Simulation summary

tetragonal Mg2GeSiN4 (I-4, no. 82) | r2SCAN | CBM effective mass 0.38 m_0